{"formula": "Si2H6* → 2 SiH3* on Si-terminated Mo3Si(110)", "xc": "RPBE//rev-vdW-DF2", "remark": "an adsorbate has partly split; an earlier saddle may be higher", "activation energy from the adsorbed reactant [eV]": 0.11}
{"formula": "scission of surface-bound CCHCHCC into surface-bound CCHCHC and a carbon adatom on Ru(10-11)", "xc": "r2SCAN+rVV10//rev-vdW-DF2", "remark": "the same calculation in rev-vdW-DF2 missed its lab check", "activation energy from the adsorbed reactant [eV]": 0.71}
{"formula": "CH3CHO* ⟶ CH3CO* + H* at the Ni-terminated (100) facet of δ-phase Ni2Si (lattice constants b < a < c)", "xc": "optB88-vdW//rev-vdW-DF2", "remark": "the same calculation in rev-vdW-DF2 missed its lab check", "activation energy from the adsorbed reactant [eV]": 0.26, "E_a,app (from the gas-phase reactant) [eV]": -0.71}
{"formula": "the reaction CH3CH* → CH2CH* + H* on Rh(211)", "xc": "optB88-vdW//rev-vdW-DF2", "remark": "the same calculation in rev-vdW-DF2 missed its lab check", "activation energy from the adsorbed reactant [eV]": 0.43}
{"formula": "AlH(CH3)Br(ads) → AlHBr(ads) + CH3(ads) on Al3Ti(110) with Al termination", "xc": "RPBE//rev-vdW-DF2", "remark": "the saddle is mainly another motion than the bond's breaking", "activation energy from the adsorbed reactant [eV]": 0.55, "E_a,app (from the gas-phase reactant) [eV]": -0.61}
{"formula": "elementary step WOI* + * → WO* + I* on tetragonal WSi2(112) with Si termination", "xc": "r2SCAN+rVV10//rev-vdW-DF2", "remark": "the same calculation in rev-vdW-DF2 missed its lab check; the surface itself rearranges", "activation energy from the adsorbed reactant [eV]": 0.65}
{"formula": "surface reaction Mo(C6H6)2_ads → Mo(C6H6)_ads + C6H6_ads on Mo(110) with a H precoverage of 4.6 × 10¹⁴ atoms/cm²", "case": "surface cell area 1.75 nm²", "xc": "optB88-vdW//rev-vdW-DF2", "remark": "the same calculation in rev-vdW-DF2 missed its lab check on clean surfaces' barriers; a lower path, on which other bonds change too, may exist; the path may rise further; only an estimate, as no saddle converged", "activation energy from the adsorbed reactant [eV]": 1.14}
{"formula": "splitting of adsorbed SiCl2I2 into adsorbed SiClI2 and one chlorine adatom on the silicon-terminated (10-11) plane of hexagonal MoSi2", "xc": "optB88-vdW//rev-vdW-DF2", "remark": "the same calculation in rev-vdW-DF2 missed its lab check; an earlier saddle may be higher", "activation energy from the adsorbed reactant [eV]": 0.50, "E_a,app (from the gas-phase reactant) [eV]": -0.26}
{"formula": "hydrogen loss from adsorbed CH2NH2 (CH2NH2* → CH2NH* + H*) on the Si/Ti-terminated C54-TiSi2(131) slab with bulk axes a < b < c", "xc": "r2SCAN+rVV10//rev-vdW-DF2", "remark": "the same calculation in rev-vdW-DF2 missed its lab check", "activation energy from the adsorbed reactant [eV]": 1.01}
{"formula": "CH3CH(CH)NCHCH* → CH3C(CH)NCHCH* + H* on the Ni/Si-terminated NiSi(010) surface (lattice parameters b < a < c)", "xc": "RPBE//rev-vdW-DF2", "activation energy from the adsorbed reactant [eV]": 0.93}
{"formula": "reaction Al(CH2CHCH2)(N(CH3)2)2* → Al(CH2CHCH2)(N(CH3)2)* + N(CH3)2* on Al/Ir-terminated IrAl(110)", "xc": "RPBE//rev-vdW-DF2", "activation energy from the adsorbed reactant [eV]": 0.88, "E_a,app (from the gas-phase reactant) [eV]": -0.59}
{"formula": "decomposition of the MoO adsorbate to Mo and O adatoms on silicon-terminated Mo5Si3(110)", "xc": "optB88-vdW//rev-vdW-DF2", "remark": "the same calculation in rev-vdW-DF2 missed its lab check; the saddle has no imaginary mode on a rigid slab", "activation energy from the adsorbed reactant [eV]": 0.73}
{"formula": "Ti(NH2)Br3(a) → Ti(NH)Br3(a) + H(a) on TiN(100)-N/Ti", "xc": "RPBE//rev-vdW-DF2", "activation energy from the adsorbed reactant [eV]": 1.42}
{"formula": "reaction Cu(cod)* → Cu(cyclo[CCH2CH2CHCHCH2CH2CH])* + H* on Al-terminated θ-CuAl2(001)", "case": "cod: 1,5-cyclooctadiene", "xc": "optB88-vdW//rev-vdW-DF2", "remark": "the same calculation in rev-vdW-DF2 missed its lab check", "activation energy from the adsorbed reactant [eV]": 1.07}
{"formula": "CH2CN(a) → CH2(a) + CN(a), CoAl(110), Al/Co termination", "xc": "rev-vdW-DF2", "remark": "this method missed its lab check", "activation energy from the adsorbed reactant [eV]": 1.08}
{"formula": "CH3CHCHC(CH3)O(a) → CH3CCHC(CH3)O(a) + H(a) on NiAl(110)-Al/Ni", "xc": "rev-vdW-DF2", "remark": "this method missed its lab check", "activation energy from the adsorbed reactant [eV]": 0.87, "E_a,app (from the gas-phase reactant) [eV]": -0.47}